Crystal & Space group & Case & Theory & Remark & Result \\
\hline
Ca₃Rh & No. 63 & - & r2SCAN+rVV10 & - & volume 29.6 Å3/atom \\
K2Ge(IO3)6 & R-3 & Pm on K's site, in equilibrium with the phases into which the crystal would decompose & r2SCAN with HSE06 band edges & further charges may be stable & defect formation energy at mid-gap 2.50 eV \\
NiPd₂Te₆ & No. 162 & - & HSE & - & theoretical Eg (monolayer) 0.24 eV \\
Tb₂Ti₂O₅S₂ & No. 139 & H interstitial defect (Hᵢ) & HSE & 4f levels left out & trap level Et − Ev (+1/0) 1.89 eV; trap depth Ec − Et (+1/0) 0.00 eV \\
CaMnF₆ & No. 225 & (311) face, top layer F, then a half layer of Ca and 2 F, from the bulk band edges & HSE & - & VBM depth below vacuum 11.05 eV \\
Nb₃Ru₅B₂ & No. 127 & (210) face, top layer Ru₂B₂, then Ru and, on the other side, top layer Nb, then Nb and NbRu₃ & r²SCAN & - & average surface formation energy 3.09 J m⁻²; half the trace of the mean surface stress tensor (tensile positive) 2.5 N/m \\
m-hafnium oxide & - & Sn-Ba pair (Sn(Hf)–Ba(Hf)) & PBE0 & - & trap level Et − Ev (-1/-2) 2.10 eV \\
AgMgF3 & R-3c & (11-20) surface, ending in 2 F over F, from the bulk band edges & HSE & - & VBM depth below vacuum 8.05 eV \\